DFT (PBE) predicts that PtCoGeSi [Pmc2<sub>1</sub>] (-1.5% uniaxial strain along [100]) has an electronic DOS in a window of about ±0.2 eV centered on the Fermi energy of 0.277 states/eV per atom, an elastic strain energy of 1.258 meV/atom and a uniaxial stress (+ tensile, − compressive) of -1.471 GPa. DFT (PBE) predicts that fcc Ir [Fm-3m] has an electronic DOS in a window of about ±0.2 eV centered on the Fermi energy of 0.948 states/eV per atom and a mean magnitude of the group velocity on the Fermi surface of 7.665 10⁵ m/s. DFT (PBE) gives hafnium tungsten nitride (HfWN<sub>2</sub>) [P-6m2] (-1.2% biaxial strain in the (0001) plane) an electronic DOS in a window of about ±0.2 eV centered on the Fermi energy of 0.227 states/eV per atom, a mean magnitude of the group velocity on the Fermi surface of 2.825 10⁵ m/s, an elastic strain energy of 5.602 meV/atom and a direction-averaged in-plane stress σ<sub>ip</sub> (positive for tension) of -7.321 GPa. LAK gives ReRu intermetallic [R-3m] an electronic DOS in a window of about ±0.2 eV centered on the Fermi energy of 0.925 states/eV per atom.